Simulation summary

| formula | case | theory | remark | harmonic vibrational frequency [cm-1] | harmonic frequency of the deuterated isotopologue (D replacing H) [cm-1] |
|---|---|---|---|---|---|
| alpha-cristobalite SiO2 (101) surface carrying 4.9 × 10¹⁴ single silanols/cm² | band of the Si-O stretch of OH bonded to Si (mixed with the motion of the slab's own bonds; the lower in wavenumber of 2 such; one mode per cell) at the reacting site after the step O-H* + SiPh(OMe)3 → O-SiPh(OMe)2* + MeOH, cell covering 1.6 square nanometres | r2SCAN+rVV10 | such values missed their lab check in r2SCAN+rVV10; the product may have lower forms | 955 | 957 |